{"formula": "HfO2(-111) (monoclinic, clean surface)", "case": "one impact of a neutral 25 eV F atom, incident along the normal, on a line that passes 0.80 Å from O 1.2 Å below the top and 1.59 Å from Hf 1.2 Å below the top, slab at 0 K, depths below the host's highest atom, negative above it", "xc": "r2SCAN molecular dynamics", "remark": "one trajectory, not a mean", "distance of the incident particle from the nearest target atom 0.6 fs into the simulation [Å]": 3.37, "distance of the incident particle from the nearest target atom 4.5 fs into the simulation [Å]": 2.94, "distance of the incident particle from the nearest target atom 8.4 fs into the simulation [Å]": 2.50, "distance of the incident particle from the nearest target atom 12.3 fs into the simulation [Å]": 1.92, "distance of the incident particle from the nearest target atom 16.3 fs into the simulation [Å]": 1.41, "distance of the incident particle from the nearest target atom 21.2 fs into the simulation [Å]": 1.29}
{"formula": "NH2/NH-terminated amorphous Si3N4 after structural rearrangement", "case": "one impact of a neutral 25 eV H atom, incident along the normal, on a line that passes 1.12 Å from N 4.2 Å below the top and 0.41 Å from Si 5.2 Å below the top, slab at 0 K, depths below the host's highest atom, negative above it", "xc": "r2SCAN molecular dynamics", "remark": "one trajectory, not a mean; a learned potential made the glass", "distance of the incident particle from the nearest target atom 33.6 fs into the simulation [Å]": 3.02}
{"formula": "initially bare Si(100), with buckled dimers (p(2×2)), after adding 8.5 F per nm²", "case": "one impact of a neutral 25 eV Ar atom, incident along the normal, on a line that passes 0.78 Å from F 1.4 Å above the top and 0.24 Å from Si 0.1 Å below the top, slab at 0 K, depths below the host's highest atom, negative above it", "xc": "r2SCAN molecular dynamics", "remark": "one trajectory, not a mean", "distance of the incident particle from the nearest target atom 1.2 fs into the simulation [Å]": 3.23, "distance of the incident particle from the nearest target atom 7.1 fs into the simulation [Å]": 2.61, "distance of the incident particle from the nearest target atom 13 fs into the simulation [Å]": 2.02, "distance of the incident particle from the nearest target atom 20.4 fs into the simulation [Å]": 1.62, "distance of the incident particle from the nearest target atom 29.6 fs into the simulation [Å]": 2.23, "distance of the incident particle from the nearest target atom 41.1 fs into the simulation [Å]": 2.15}